DFT results

With DD-RSH-CAM, we obtain for the Ba_Ga defect in GaAlSb2 (No. 115) (ordered phase of the alloy) (remark: this charge state isn't settled) a d_NN(Ba–Sb) at q = +1 of 3.15 Å and a Ba off-site displacement, q = +1 of 1.29 Å.